| crystal | case | theory | C-H separation at the saddle point for the dissociating bond [angstrom] | hydrogen-oxygen distance in the activated complex (bond being formed) [angstrom] | TS imaginary mode frequency with a frozen slab (absolute value) [cm^-1] | net charge on the adsorbate at the saddle point (Bader partitioning) [e] | zero-point energy contribution to the forward activation barrier [eV] |
|---|---|---|---|---|---|---|---|
| reaction Ru(C2H5)Cp(CO)2* + O* → Ru(C2H4)Cp(CO)2* + OH* on Ru(0001) precovered with 5.0 O per nm² | 1.59 nm² cell | rev-vdW-DF2 | 1.45 | 1.21 | 1317 | -1.33 | -0.18 |